DFT results

When the (001) face of Ni₅Co₆Fe (space group Immm) (5.2 Å thick film) is calculated with GGA-PBEsol, the average nearest-neighbour interatomic distance is 2.407 Å, the film thickness (nucleus to nucleus) is 3.372 Å and the smallest interatomic separation is 2.401 Å.
When HfVMnSi2 (space group C2/m) is calculated with GGA-PBEsol, the net magnetization is 0.02 μ_B/atom.
We ran GGA-PBEsol on SnAgSb (space group Pbca) (remark: doubtful: the k-mesh, or the interpolation on it, may be too coarse) and found that its density of states within about 0.4 eV of the Fermi energy is 0.401 states/eV per atom.
We ran HSE on Cd4HgS4Se (space group Cm) and found that its calculated width of the largest electronic gap close to E_F is 1.342 eV and its calculated energy gap between occupied and unoccupied states is 1.342 eV.